clean tungsten (110) surface, reaction [C6H5N]H* + Hf(NMe2)4 → [C6H5N]Hf(NMe2)3* + HNMe2 (Hf(NMe2)4 = tetrakis(dimethylamido)hafnium) at a full inhibitor layer of aniline (bound by aniline → C6H6N* + ½ H2; 2.7 per nm²), less one molecule per cell,, surface cell area 1.48 nm², p = 10 Pa / transition-state theory on rev-vdW-DF2//r²SCAN+rVV10 (remark: not checked against measurements; its electronic state is in doubt; with estimated vibrations) / k_B T² d ln k/dT for the reaction from the adsorbed state at 250 °C: 0.36 eV / log10(k/s⁻¹) from the adsorbed state at 250 °C: 5.0 / log10 of the backward rate constant (s⁻¹) at 250 °C: 8.1 / log10 of the probability of reaction per gas-surface collision at 250 °C: -6.7
α-cristobalite SiO2(101) with 4.9 single silanols per nm², tetrakis(ethylmethylamido)hafnium adsorbed, 1.63 nm² cell / ωB97M-V//r²SCAN+rVV10 (remark: not checked against measurements) / adsorption energy for molecular (undissociated) adsorption, negative if favourable: -1.12 eV
(110) face of molybdenum with a half monolayer of atomic oxygen adsorbed in threefold hollow positions (2×1 periodicity), tetrakis(dimethylamido)hafnium adsorbed on a full inhibitor layer of butanethiol (bound by BuSH → C4H9S* + ½ H2; 5.0 per nm²), simulation cell cross-section 1.82 nm² / transition-state theory on r²SCAN+rVV10 (remark: not checked against measurements; with estimated vibrations) / common logarithm of k_des in s⁻¹ for the molecularly adsorbed species leaving intact at 150 °C: 11.9
amorphous Si3N4 with 4.3 NH2 and 4.3 NH per nm², reaction N-H* + Ir(acac)3 → N-Ir(acac)2* + Hacac (Ir(acac)3 = tris(acetylacetonato)iridium), 2.33 nm² cell / rev-vdW-DF2//r²SCAN+rVV10 (remark: r2SCAN+rVV10 missed its lab check on barriers; its edge-sharing tetrahedra may be unusually reactive; one patch of a glass that a learned potential made; the slab has a lower form) / ΔE‡ (from the adsorbed state): 1.71 eV / transition-state energy relative to the separated reactants: 0.82 eV
bare Co(0001), tetrakis(dimethylamido)hafnium adsorbed on a full inhibitor layer of butylphosphonic acid (bound by BuPO3H2 → PC4H10O3* + ½ H2; 5.4 per nm²), less one molecule per cell,, 1.47 nm² cell / rev-vdW-DF2//r²SCAN+rVV10 (remark: not checked against measurements) / adsorption energy for molecular (undissociated) adsorption, negative if favourable: -0.61 eV
clean amorphous HfO2, reaction HfCp(NMe2)3 → Hf(C5H5)(NMe2)2* + NMe2* (HfCp(NMe2)3 = (cyclopentadienyl)tris(dimethylamido)hafnium), simulation cell cross-section 1.19 nm² / ωB97M-V//r²SCAN+rVV10 (remark: not checked against measurements; one patch of a glass that a learned potential made) / ΔE_r for forming the adsorbed products from the non-interacting reactants, with the surface annealed: -4.51 eV
bare TiN(100), reaction ZnEt2 → ZnEt* + Et* (ZnEt2 = diethylzinc) at a full inhibitor layer of aniline (bound by aniline → C6H6N* + ½ H2; 4.5 per nm²), less one molecule per cell,, 1.78 nm² cell / optB88-vdW//r²SCAN+rVV10 (remark: not checked against measurements; its electronic state is in doubt) / ΔE‡ (from the adsorbed state): 0.70 eV
Cl-passivated Si(100)-2×1 with each dimer atom bonded to one Cl, (1-ethyl-1,4-cyclohexadiene)(ethylbenzene)ruthenium adsorbed, simulation cell cross-section 1.18 nm² / transition-state theory on rev-vdW-DF2//r²SCAN+rVV10 (remark: not checked against measurements; an electron probably moves on adsorption; crowded by its periodic images) / activation energy of non-dissociative desorption at 250 °C (Arrhenius): 0.57 eV / common logarithm of k_des in s⁻¹ for the molecularly adsorbed species leaving intact at 150 °C: 11.2 / common logarithm of k_des in s⁻¹ for the molecularly adsorbed species leaving intact at 250 °C: 12.6
OH-terminated amorphous Al2O3 (7.2 OH nm⁻²), MoCl5 adsorbed on a full inhibitor layer of (dimethylamino)dimethyl(3,3,3-trifluoropropyl)silane (bound by SiMe2(C2H4CF3)(NMe2) + H* → SiC5H10F3* + C2H7N; 1.8 per nm²), less one molecule per cell,, simulation cell cross-section 1.11 nm² / r²SCAN+rVV10 (remark: one patch of a glass that a learned potential made; the slab has a lower form) / minimum Cl(molecule)–H(surface) distance: 2.30 angstrom / minimum Mo(molecule)–O(surface) distance: 2.06 angstrom / Δz of the precursor's Mo from the undisturbed layer's top heavy atom, positive above it: -1.5 angstrom / Bader charge of the adsorbate: -0.21 e
clean rhodium (111) surface, reaction [C4H9S]* + Ru(EtCp)2 → EtCp* + [C4H9S]Ru(EtCp) (Ru(EtCp)2 = bis(ethylcyclopentadienyl)ruthenium) at a full inhibitor layer of butanethiol (bound by BuSH → C4H9S* + ½ H2; 7.0 per nm²), less one molecule per cell,, simulation cell cross-section 0.99 nm² / rev-vdW-DF2//r²SCAN+rVV10 (remark: not checked against measurements; an inhibitor lifts off the surface, over an unknown barrier; from a constrained structure, not a true saddle; its electronic state is in doubt; r2SCAN+rVV10's magnetism here may be an artefact; the reference layer relaxed to a lower form) / transition-state energy relative to the separated reactants: 6.63 eV / ΔE‡ (from the adsorbed state): 7.26 eV
OH-terminated disordered RuO2 layer on Ru(0001) at 3.8 OH/nm², modelling native ruthenium oxide, reaction Ta(NMe2)5 → C10H29N5Ta* + H* (by C-H scission; Ta(NMe2)5 = pentakis(dimethylamido)tantalum), surface cell area 1.57 nm², p = 10 Pa / transition-state theory on rev-vdW-DF2//r²SCAN+rVV10 (remark: this method missed its lab check on sticking probabilities; its electronic state is in doubt; one patch of a glass that a learned potential made; other bonds change too; with estimated vibrations) / log10(k/s⁻¹) from the adsorbed state at 250 °C: 3.3
bare Ru(0001), reaction Hf(NMe2)4 → Hf(NMe2)3* + NMe2* (Hf(NMe2)4 = tetrakis(dimethylamido)hafnium) at a full inhibitor layer of 1-octanethiol (bound by OctSH → C8H17S* + ½ H2; 5.7 per nm²), 1.57 nm² cell / rev-vdW-DF2//r²SCAN+rVV10 (remark: not checked against measurements; from a constrained structure, not a true saddle) / transition-state energy relative to the separated reactants: 10.10 eV / ΔE‡ (from the adsorbed state): 10.54 eV / inhibitor-induced shift in transition-state energy (inhibited minus uninhibited surface, each at its best site): 12.66 eV
clean NiAl(110) surface, reaction [C4H9S]* + Hf(NMe2)4 → NMe2* + [C4H9S]Hf(NMe2)3 (Hf(NMe2)4 = tetrakis(dimethylamido)hafnium) at a full inhibitor layer of butanethiol (bound by BuSH → C4H9S* + ½ H2; 6.5 per nm²), surface cell area 0.92 nm², p = 10 Pa / transition-state theory on r²SCAN+rVV10 (remark: not checked against measurements; a higher saddle may lie on the way; a surface atom is drawn up, over an unknown barrier; an inhibitor lifts off the surface, over an unknown barrier; crowded by its periodic images; from a constrained structure, not a true saddle; includes a rearrangement of the surface; the products lie above the transition state; the top may be a constrained point on the way into the layer; with estimated vibrations) / k_B T² d ln k/dT for the reaction from the adsorbed state at 250 °C: 2.72 eV / log10 of the first-order pre-exponential factor for reaction of the adsorbed species in s⁻¹ at 250 °C: 8.5 / log10(k/s⁻¹) from the adsorbed state at 250 °C: -17.6
Si(110), with one H on each top Si atom versus amorphous SiO2 with 4.1 OH per nm², initial uptake of methoxo(methyl)bis(methylcyclopentadienyl)hafnium with no inhibitor, precursor at 10 Pa / transition-state theory on HSE06-D3(BJ)//r²SCAN+rVV10 (no better than guessing on published processes) (remark: r2SCAN+rVV10 missed its lab check on sticking probabilities; first steps on ideal surfaces, not a film's selectivity; one patch of a glass that a learned potential made; the reference surface relaxed to a lower form; the slab has a lower form; this approach missed its lab check on selectivity) / uptake-rate ratio, H-terminated Si(110) over SiO2, as log10, at 150 °C: -15.7 / uptake-rate ratio, H-terminated Si(110) over SiO2, as log10, at 250 °C: -13.6 / uptake-rate ratio, H-terminated Si(110) over SiO2, as log10, at 350 °C: -11.4
clean copper (111) surface, reaction RuO4 → RuO3* + O* at a full inhibitor layer of isopropanol (bound by iPrOH → C3H7O* + ½ H2; 3.4 per nm²), simulation cell cross-section 1.48 nm² / rev-vdW-DF2//r²SCAN+rVV10 (remark: not checked against measurements; the inhibitors move aside, over an unknown barrier) / transition-state energy relative to the separated reactants: -1.70 eV / ΔE‡ (from the adsorbed state): 0.88 eV / inhibitor-induced shift in transition-state energy (inhibited minus uninhibited surface, each at its best site): 0.09 eV / E(adsorbed products) − E(separated reactants): -2.34 eV
4H-SiC(0001) with each outermost Si atom capped by a single OH, reaction O-H* + Hf(MeCp)2Me(OMe) → O-Hf(MeCp)2(OMe)* + CH4 (Hf(MeCp)2Me(OMe) = methoxo(methyl)bis(methylcyclopentadienyl)hafnium), surface cell area 0.98 nm², p = 10 Pa / transition-state theory on rev-vdW-DF2//r²SCAN+rVV10 (remark: not checked against measurements; on the hexagonally stacked one of this polytype's two terraces) / −k_B d ln k_des/d(1/T) of the gaseous product at 250 °C: 0.06 eV / decadic logarithm of the rate constant for release of the gaseous product from the surface in s⁻¹ at 250 °C: 12.8